Calculated properties

Cu3TaTe4(110)/cubic HfO2(110); r2SCAN+rVV10 with HSE06 band edges; valence band offset of Cu3TaTe4 with respect to HfO2 2.77 eV; conduction band offset of Cu3TaTe4 with respect to HfO2 -1.03 eV
Cmcm Sr3Sn2O7(100) on F-43m BeS(110); r2SCAN+rVV10 with HSE06 band edges; valence band offset of Sr3Sn2O7 with respect to BeS -0.85 eV; conduction band offset of Sr3Sn2O7 with respect to BeS -0.80 eV
SnSe2(0001)/BaZnOS(001); r2SCAN+rVV10 with HSE06 band edges; valence band offset of SnSe2 with respect to BaZnOS -0.54 eV; conduction band offset of SnSe2 with respect to BaZnOS -2.65 eV
MgH2(100)/MgB7(011); r2SCAN+rVV10 with HSE06 band edges; valence band offset of MgH2 with respect to MgB7 -2.27 eV; conduction band offset of MgH2 with respect to MgB7 0.46 eV
LaBr3(10-10)/AlP(111)A; r2SCAN+rVV10 with HSE06 band edges; valence band offset of LaBr3 with respect to AlP -1.51 eV; conduction band offset of LaBr3 with respect to AlP 0.63 eV
CuBr(100)/ZnSiAs2(100), fit 3; HSE (remark: not checked against measurements); valence band offset of CuBr with respect to ZnSiAs2 0.28 eV; conduction band offset of CuBr with respect to ZnSiAs2 0.77 eV
AlAs(110)/CuBr(110); HSE (remark: not checked against measurements); valence band offset of AlAs with respect to CuBr 0.41 eV; conduction band offset of AlAs with respect to CuBr 0.20 eV
Si(100)/MgGeP2(001), fit 3; r2SCAN+rVV10 with dielectric-dependent hybrid r2SCAN band edges (remark: this method missed its lab check); valence band offset of Si with respect to MgGeP2 0.25 eV; conduction band offset of Si with respect to MgGeP2 -0.90 eV
RbO(001)/PbZrO3(001); r2SCAN+rVV10 with HSE06 band edges; valence band offset of RbO with respect to PbZrO3 3.07 eV; conduction band offset of RbO with respect to PbZrO3 3.04 eV
ZnTe(110)/InGaSb2(100) [zincblende (110)], fit 2; r2SCAN+rVV10 (remark: not checked against measurements); valence band offset of ZnTe with respect to InGaSb2 -0.74 eV; conduction band offset of ZnTe with respect to InGaSb2 0.99 eV
cubic C(110)/NbFeSb(110); r2SCAN+rVV10 with HSE06 band edges; valence band offset of C with respect to NbFeSb 0.45 eV; conduction band offset of C with respect to NbFeSb 4.50 eV
GaAs(110)/AlInAs2(100) [zincblende (110)]; r2SCAN+rVV10 (remark: not checked against measurements); valence band offset of GaAs with respect to AlInAs2 0.14 eV; conduction band offset of GaAs with respect to AlInAs2 -0.07 eV